Crystal, System, Theory, Remark, Segregation energy from a substitutional site in bulk IrAl (negative if bound) (most stable site) [eV]
sulfur substituted for iridium at the coincidence interface of IrAl(110) and oxygen-terminated alpha-quartz SiO₂(0001), "solute coverage 1 atom per 1.27 nm², 10:6 coincidence cell, 0° rotation, SiO₂ strained 1.4% and -0.6%", RPBE, "not checked against measurements; an idealized interface, with no sites tried inside the SiO2; the partner has distorted; the solute relaxes over 1 Å off that site", -4.01